Task: estimate the r2SCAN result for Ca$_2$Ga$_3$ (space group Fdd2, #43).
Answer: worst-axis resistivity scaling figure of merit ρ$_0$ × λ 31.4 ×10⁻¹⁶ Ω m²

Q: What does r2SCAN give for Ni$_4$Rh$_5$ (space group I4/mmm, #139)?
A: The electron occupation of the 3d subshell per nickel atom is 8.7, the E$_F$-referenced center of mass of the occupied Ni 3d partial DOS is -2.11 eV, the electron occupation of the 4d subshell per rhodium atom is 8.2 and the E$_F$-referenced center of mass of the occupied Rh 4d partial DOS is -3.01 eV.

Q: What does r2SCAN give for Sc2Ir2O7 (space group Fd-3m)?
A: The principal component of the electric field gradient at the scandium site is -4.28 ×10²¹ V/m², the Sc-site field-gradient asymmetry parameter is 0.00, the modulus of the scandium nuclear quadrupole coupling e²Qq/h is 22.8 MHz and the highest ν$_{NQR}$(Sc) is 4.88 MHz.

Task: estimate the r2SCAN+rVV10 result for Y$_3$MgC$_3$ (space group Pmma, #51).
Answer: V/N 19.1 Å3/atom

Q: What does r2SCAN give for SrAu$_4$Al$_8$Si (space group I4/mmm, #139)?
A: The wavelength of the dip in R(λ) is 570 nm and the reflectivity at the dip is 34 %.

Q: What does r2SCAN give for LaZrNi$_{10}$ (space group Pmmm, #47)?
A: The nearest-neighbour Ni–Ni distance is 2.34 Å, the shortest Zr–Ni bond length is 2.68 Å and the shortest La–Ni bond length is 2.85 Å.

Task: estimate the r2SCAN result for CdTiTeO$_6$ (space group P-31c, #163).
Answer: principal component of the electric field gradient at the tellurium site 2.00 ×10²¹ V/m², Te-site field-gradient asymmetry parameter 0.00, principal component of the electric field gradient at the oxygen site 9.23 ×10²¹ V/m², O-site field-gradient asymmetry parameter 0.57, modulus of the oxygen nuclear quadrupole coupling e²Qq/h 5.72 MHz and highest ν$_{NQR}$(O) 1.62 MHz

Task: estimate the HSE06 result for Ba$_3$AmTa$_2$O$_9$ (space group P-3m1, #164).
Answer: computed minimum direct band gap 0.39 eV

Task: estimate the HSE06 result for CuNiI$_4$ (space group C2, #5).
Answer: max. abs. magnetic moment per Ni atom (within atomic spheres) 1.57 Bohr magnetons, max. abs. magnetic moment per Cu atom (within atomic spheres) 0.42 Bohr magnetons and max. abs. magnetic moment per I atom (within atomic spheres) 0.12 Bohr magnetons

Task: estimate the r2SCAN+U result for Cs$_3$Cd$_2$PuBr$_9$ (space group P-3m1, #164).
Answer: E$_F$-referenced center of mass of the occupied Pu 5f partial DOS -1.38 eV, electron occupation of the 4p subshell per bromine atom 5.6 and E$_F$-referenced center of mass of the occupied Br 4p partial DOS -4.31 eV

Task: estimate the r2SCAN + spin-orbit coupling result for HfZr$_3$Co$_2$ (space group Fmm2, #42).
Answer: MAE per unit volume 0.076 MJ/m³ and magnetic anisotropy energy (MAE) 0.026 meV per magnetic atom

Task: estimate the r2SCAN result for CuIrF$_6$ (space group C2/c, #15).
Answer: Cu magnetic moment 0.74 Bohr magnetons and Ir magnetic moment 0.54 Bohr magnetons

Q: What does r2SCAN give for Ra$_2$YNbO$_6$ (space group Fm-3m, #225)?
A: The m$_e$* is 0.76 m_0.

Task: estimate the r2SCAN+rVV10 shifted to the HSE06 gap result for Rb$_2$NaSrCl$_5$ (space group Cmc2$_1$, #36).
Answer: direct absorption edge (α = 1 μm⁻¹) 6.32 eV, computed optical absorption onset relative to E$_g$ 0.10 eV, direct absorption edge (α = 10 μm⁻¹) 7.29 eV, α$_{direct}$ at λ = 589 nm 0.00 per μm and ideal PCE at 0.5 μm absorber thickness (direct transitions only) 0.0 %

Task: estimate the r2SCAN result for AgAuZn2 (space group Cm).
Answer: computed electronic band gap 0.00 eV

Q: What does r2SCAN give for LaNiRh$_2$B (space group P4/mmm, #123)?
A: The bulk elastic modulus is 167 GPa.

Q: What does r2SCAN give for Ag$_2$CuInSe$_4$ (space group I-42m, #121)?
A: The L* (CIELAB colour) is 60, the CIELAB a* (+ red, − green) is -1, the b* value is -4 and the C*$_{ab}$ is 4.

Q: What does r2SCAN+rVV10 give for C$_{12}$H$_{16}$N$_3$O$_2$ (space group C2/c, #15)?
A: The heat of formation is -0.08 eV per atom.

Q: What does r2SCAN+rVV10 shifted to the HSE06 gap give for Ba$_3$GeP$_4$ (space group Pnma, #62)?
A: The computed optical absorption onset relative to E$_g$ is 0.12 eV, the direct absorption edge (α = 10 μm⁻¹) is 1.37 eV, the α$_{direct}$ at λ = 589 nm is 25 per μm and the ideal PCE at 0.5 μm absorber thickness (direct transitions only) is 28.9 %.

Task: estimate the HSE06 result for SrGeF$_6$ (space group Fm-3m, #225).
Answer: computed minimum direct band gap 8.69 eV and computed band gap with SOC 8.68 eV

Task: estimate the r2SCAN result for KCuFeS$_2$ (space group I-4m2, #119).
Answer: average Bader volume of K 20.7 Å³, average Bader volume of Cu 13.0 Å³, average Bader volume of Fe 12.2 Å³ and average Bader volume of S 26.6 Å³

Q: What does r2SCAN give for Cs$_4$Au$_3$ (space group I-43d, #220)?
A: The heat of formation is -0.31 eV per atom.

Q: What does r2SCAN+rVV10 give for C$_{20}$H$_{28}$N$_8$Na$_2$NiO$_6$ (space group P-1, #2)?
A: The average Bader volume of Na is 8.8 Å³, the average Bader volume of Ni is 8.4 Å³, the average Bader volume of C is 8.7 Å³, the average Bader volume of O is 16.0 Å³, the average Bader volume of N is 17.4 Å³ and the average Bader volume of H is 6.8 Å³.

Q: What does r2SCAN+U give for MnMoF$_6$ (space group P-1, #2)?
A: The average spin moment per Mn atom including induced moments is 5 Bohr magnetons and the average spin moment per Mo atom including induced moments is 2 Bohr magnetons.

Q: What does r2SCAN give for Sc$_2$Zr$_3$Ni$_4$ (space group P2$_1$/c, #14)?
A: The principal component of the electric field gradient at the scandium site is 0.90 ×10²¹ V/m², the Sc-site field-gradient asymmetry parameter is 0.73, the modulus of the scandium nuclear quadrupole coupling e²Qq/h is 4.78 MHz and the highest ν$_{NQR}$(Sc) is 0.967 MHz.

Q: What does r2SCAN+rVV10 give for Y$_4$Sb$_2$AsTe (space group P2/m, #10)?
A: The partial DOS of Te 5p states at E$_F$ per eV and Te atom is 0.054.

Task: estimate the r2SCAN+rVV10 result for Ta3NbS8 (space group R-3m) (remark: metallic, and in good metals electrons carry most of the heat).
Answer: Pugh's ratio B/G 1.78, longitudinal sound velocity 3.65 km s⁻¹, transverse speed of sound 2.07 km s⁻¹, average sound velocity 2.30 km s⁻¹, Debye temperature 252 K and minimum lattice thermal conductivity 0.59 W/m·K

Q: What does r2SCAN give for Ca$_5$PdAu$_2$ (space group Pbam, #55)?
A: The ω$_p$ is 3.03 eV, the rms Fermi velocity ⟨v_F²⟩^(1/2) is 4.35 ×10⁵ m/s, the figure of merit ρ$_{0λ}$ is 24.5 ×10⁻¹⁶ Ω m², the minimum unscreened plasma frequency is 2.36 eV, the largest principal plasma frequency is 3.33 eV and the best-axis ρλ is 20.7 ×10⁻¹⁶ Ω m².

Task: estimate the r2SCAN+U result for CeCmCl$_5$ (space group P2$_1$/m, #11).
Answer: occupation number n_5f per Cm atom 7.1, centre of the filled Cm 5f band with respect to the valence band maximum -4.53 eV, electron occupation of the 3p subshell per chlorine atom 5.4 and centroid of the occupied Cl 3p PDOS (E$_{VBM}$ = 0) -5.14 eV

Task: estimate the r2SCAN result for Sc$_5$Rh$_2$PdIn$_2$ (space group P4/mbm, #127).
Answer: unscreened Drude plasma energy 2.81 eV, minimum unscreened ħω_p over polarizations 2.29 eV, first (lowest) plasmon energy 12.09 eV, −ε′/ε″ (633 nm) 0.03, solar absorptivity of the opaque material 42 % and VLT (10 nm film) 26 %

Q: What does r2SCAN give for MgTiZnIn (space group Pmmm, #47)?
A: The V/N is 18.1 Å3/atom.

Task: estimate the r2SCAN shifted to the HSE06 gap result for Cu(BF$_4$)F (space group P4/n, #85).
Answer: index of refraction at 589 nm for light polarized perpendicular to the c-axis 1.41 and index of refraction for c-polarized light (589 nm) 1.53